DFT results

Pt3SeS5, 2D sheet by GFN1-xTB (tight binding) (remark: doubtful: the cell and its end members may not have kept one structure) -> mixing energy relative to isostructural PtSe2 and PtS2 sheets -4.125 meV/atom
Pt3Se2S4, 2D sheet by revPBE (remark: doubtful: it includes the strain energy of another functional's geometry) -> mixing energy relative to isostructural PtSe2 and PtS2 sheets 5.046 meV/atom